Within r2SCAN, an O atom (bonded to 1 Ga and 3 Zn; 3.04 Å from the defect) at an O vacancy with one H 2.5 Å away (charge -1; as H on metal; the missing O was bonded to 1 Ga and 2 Zn; the metals nearest to the vacant site are Zn at 1.3 Å, Ga at 1.7 Å, Ga at 2.8 Å, Zn at 2.9 Å and Zn at 3.4 Å) in amorphous 1:3:6 indium-gallium-zinc oxide (remark: not checked against measurements; a learned potential made the glass; metals trap two of the electrons, and in HSE06 such forms are almost never as stable as charge +1; without the cell's charged background, about 0.2 eV higher per unit of positive charge; with the core hole its sign may differ) is found to have an initial-state ΔBE(O 1s) vs. the O mean in the defect-free film of 0.05 eV and a defect-induced initial-state shift in the O 1s binding energy of the same atom of 0.02 eV.